1. ZrNiGe (P-62m, No. 189): r2SCAN meta-GGA K_0 160 GPa
2. MgZr2Cu2 (P4/mbm, No. 127), (211)-oriented surface: r2SCAN meta-GGA γ_surf 1.67 J/m²